When the etch step *AgBr + *Br → AgBr2(g) (the Ag is an adatom, and takes Br from the terrace) on Ag(111) with 0.9×10¹⁴ Br/cm² on its terrace (surface unit cell of 1.15 nm²) is calculated with r2SCAN+rVV10, the Ag-Br separation at the saddle point (bond formed in the reaction) is 3.45 Å, the Ag–Br separation at the saddle point (shortest of 3 bonds broken in the reaction) is 2.75 Å, the length of the longest of 3 scissile Ag-Br bonds in the transition-state geometry is 2.82 Å and the ν_imag of the transition state (lower bound) is 31 cm-1.